DFT results

free-standing TiO2 in the rutile structure (P42/mnm, (110) slab, thickness = 6 cation layers), clean surface; HSE06 on r2SCAN+rVV10 geometries (remark: not checked against measurements; the k-mesh can miss a band edge); electron affinity (from the bulk band edge, mean of both faces): 4.83 eV